Calculated properties

1. Al on the Ni site at the (101) twin boundary in MnP-type NiSi, number of solute atoms per unit GB area = 0.99 nm⁻²: LAK + Landauer transport (remark: the same calculation in r2SCAN missed its lab check on pure metals' clean boundaries; a lower structure may exist; may not be converged) increase in resistance-area product over the clean boundary -0.19 fΩ m², AR 1.56 fΩ m², average probability of electron reflection 49.1 %, area-normalized Landauer conductance 0.3146 ×10¹⁵ S/m²
2. H at the Σ3 (110) twist grain boundary in bcc Mo, interstitial, 1.19 solute atoms per nm²: LAK + Landauer transport (remark: the same calculation in r2SCAN missed its lab check on pure metals' clean boundaries; may not be converged) increase in resistance-area product over the clean boundary 0.020 fΩ m², AR 0.811 fΩ m², average probability of electron reflection 47.4 %, area-normalized Landauer conductance 0.5846 ×10¹⁵ S/m²